Formula, Symmetry, Case, Theory, Remark, Electron effective mass [m_e]
As2Si3O9, P63/m, "sheet, 2 layers", PBE+D3(BJ), -, 4.85
Mg3Zn3GaAl3O12, Cm, -, DFT-PBE, -, 0.29
Sc2InGaAl2N6, C2, -, DFT-PBE, -, 0.55
BN, P-6m2, -, rev-vdW-DF2, -, 0.84
Sn2SSe3, Pc, -, r2SCAN+D3(BJ), doubtful, 0.35
Lu2TaNbO8, P2, -, LAK, -, 4.03
GeSn3Si2N8, Pm, -, DFT-PBEsol, -, 0.24
In4TeSeS2, Pm, -, r2SCAN+D4, -, 0.16
GaAl3Sb2As2, Amm2, -, DFT-PBEsol, doubtful, 0.06
In5P3As2, I-4m2, -, DFT-PBE, doubtful: the gap is so narrow that the bands may be inverted, 0.02
HfSn2GeO8, P2/m, -, DFT-PBEsol, -, 0.25
ZrHf2GeO8, Pmm2, -, revPBE, -, 0.73